First-principles data

With DFT (r2SCAN), we obtain for cubic SrTiO₃ (Pm-3m) with a 3.7% Mo fraction on the Ti sublattice (6.2×10²⁰ cm⁻³) (periodic array of neutral dopants, at the undoped r2SCAN lattice, site symmetry 4/mmm) (remark: not checked against measurements; another form is close in energy, and other methods may prefer it) a mean nearest-neighbor distance of Mo of 1.971 Å, a shortest nearest-neighbor distance of Mo of 1.957 Å, a longest nearest-neighbor distance of Mo of 1.998 Å, a displacement of Mo from the lattice site of 0.00 Å, a magnetic moment per dopant of 2 μB and a mean nearest-neighbor distance of the replaced atom in the undoped host of 1.953 Å.